Computed values

formula, system, functional, remark, result
Si(100)-(2×1):H with one H per dimer atom, "etch step Br2(g) → Br (held as an anion, near the surface but with no covalent bond to it) + Br (on a further Si and a further Si), with the surface's Si-Si parted (the first reaction of Br2 near the Si-Si back bond of (*Si)2(*SiH)SiBr), 1.18 nm² slab model", HSE06-D3(BJ)//r2SCAN+rVV10, not checked against measurements, adsorption energy before reaction (negative if bound) -0.44 eV; reaction energy (from the separated reactants to the product) -0.05 eV
"m-HfO₂(001), clean surface", "etch step *HfF2 + HF(g) → *HfF2-F + H (on 1 O), where F is shared with Hf (HF splitting its H-F bond; once the site has reacted with 2 HF), A = 1.06 nm² per surface cell", HSE06-D3(BJ)//r2SCAN+rVV10, "not checked against measurements; the surface is metastable, as it has a lower form", adsorption energy before reaction (negative if bound) -0.46 eV
uncovered amorphous InGaZnO₄ surface, "etch step CHF3(g) → CHF2 (on 1 O) + F (on 1 Ga), with the surface's O-Ga parted (CHF3 breaking its C-F bond), A = 1.16 nm² per surface cell", RPBE//r2SCAN+rVV10, not checked against measurements; one patch of a glass that a learned potential made, adsorption energy before reaction (negative if bound) -0.03 eV; reaction energy (from the separated reactants to the product) -1.07 eV
hydroxylated rutile SnO₂(110) at terminal and bridging OH coverages of 4.7 and 4.7 per nm², "reaction O-H* + AlMe3 → O-AlMe2* + CH4 (first ligand exchange), lateral cell area of 1.29 nm²", r2SCAN+rVV10, not checked against measurements; other bonds change too; sensitive to the slab's thickness, "adsorption energy before reaction (negative if bound) -1.35 eV; reaction energy (from the separated reactants to the separated products) -3.00 eV; reaction energy (from the separated reactants to the adsorbed products, before desorption) -3.20 eV; desorption energy of the gaseous product 0.20 eV"
beta-Si₃N₄ (0001) surface bearing 6.0 NH₂ and 6.0 NH per nm², "etch step (*N)2(*NH)SiF + HBr(g) → (*N)2SiBrF···*NH2 (HBr adding across the Si-N back bond (to *NH)), A = 1.50 nm² per surface cell", HSE06-D3(BJ)//r2SCAN+rVV10, not checked against measurements; a proton is already shared or passed in the adsorbed state, adsorption energy before reaction (negative if bound) -1.32 eV
hydroxylated hexagonal La₂O₃(0001) with a surface OH concentration of 10.0 × 10¹⁴ cm⁻², "reaction O-Zr(NEtMe)3* + H2O → O-Zr(NEtMe)2(OH)* + HNEtMe (co-reactant's ligand exchange; following O-H* + Zr(NEtMe)4 → O-Zr(NEtMe)3* + HNEtMe; the grafted Zr is bonded to one O and one OH of the surface), lateral cell area of 1.20 nm²", r2SCAN+rVV10, not checked against measurements, "adsorption energy before reaction (negative if bound) -0.86 eV; reaction energy (from the separated reactants to the separated products) -0.27 eV; reaction energy (from the separated reactants to the adsorbed products, before desorption) -1.47 eV; desorption energy of the gaseous product 1.21 eV"
(111)-oriented Si surface capped with H atoms, "reaction Cl(g) + H* → HCl(g) (abstraction by a radical) at a surface Si atom, lateral cell size 1.15 nm²", HSE06-D3(BJ)//r2SCAN+rVV10 with a ωB97M-V cluster correction, not checked against measurements; other bonds change too; the surface has already gained unpaired spins, adsorption energy before reaction (negative if bound) -1.51 eV
α-cristobalite SiO₂(101) with a single-silanol density of 4.9 nm⁻², "reaction O-SiMeCl2* + NH3 → O-SiMeCl(NH2)* + HCl (co-reactant's ligand exchange; following O-H* + SiMeCl3 → O-SiMeCl2* + HCl; the grafted Si is bonded to one O of the surface), lateral cell size 1.63 nm²", HSE06-D3(BJ)//r2SCAN+rVV10 with a CCSD(T) cluster correction, not checked against measurements, "adsorption energy before reaction (negative if bound) -0.65 eV; reaction energy (from the separated reactants to the separated products) 0.15 eV; reaction energy (from the separated reactants to the adsorbed products, before desorption) -0.23 eV; desorption energy of the gaseous product 0.38 eV"
GaAs(110) surface terminated by one OH per top-layer Ga and one H per top-layer As, "reaction O-H* + ZnEt2 → O-ZnEt* + C2H6 (first ligand exchange), lateral cell area of 1.35 nm²", ωB97M-V//r2SCAN+rVV10, not checked against measurements, "adsorption energy before reaction (negative if bound) -0.88 eV; reaction energy (from the separated reactants to the separated products) -1.34 eV; reaction energy (from the separated reactants to the adsorbed products, before desorption) -1.63 eV; desorption energy of the gaseous product 0.29 eV"
otherwise clean InP(111)A (2×2), "reaction AsH2C(CH3)3(g) + Cl* → AsHC(CH3)3* + HCl(g) (exchange with a surface group; the molecule's H atom bonds to the surface group's Cl atom, and the rest of the molecule stays on the surface) at a surface In atom, H bonded to a neighbouring P, A = 1.80 nm² per cell", ωB97M-V//r2SCAN+rVV10, not checked against measurements, "adsorption energy before reaction (negative if bound) -0.96 eV; reaction energy (from the separated reactants to the separated products) 0.79 eV; reaction energy (from the separated reactants to the adsorbed products, before desorption) 0.54 eV; desorption energy of the gaseous product 0.24 eV"
"OH-covered bixbyite In₂O₃(111), bridging OH site density 3.4 per nm²", "reaction O-SnBr3* + H2O → O-SnBr2(OH)* + HBr (co-reactant's ligand exchange; following O-H* + SnBr4 → O-SnBr3* + HBr; the grafted Sn is bonded to one O and one OH of the surface), lateral cell area of 1.78 nm²", ωB97M-V//r2SCAN+rVV10, not checked against measurements, "adsorption energy before reaction (negative if bound) -1.06 eV; reaction energy (from the separated reactants to the separated products) 0.71 eV; reaction energy (from the separated reactants to the adsorbed products, before desorption) 0.42 eV; desorption energy of the gaseous product 0.29 eV"
"(0001) surface of fluorinated α-Al₂O₃, 15.3 F atoms/nm²", "ligand transfer F* + Al(CH3)3 → CH3* + AlF(CH3)2, which hands CH3 to a top Al atom (originally bonded to 3 O and 3 F; already with 1 CH3 in place of as many F), A = 1.37 nm² per surface cell", RPBE//r2SCAN+rVV10, not checked against measurements, "adsorption energy before reaction (negative if bound) 0.26 eV; reaction energy (from the separated reactants to the separated products, in the surface's lowest form found) 1.29 eV"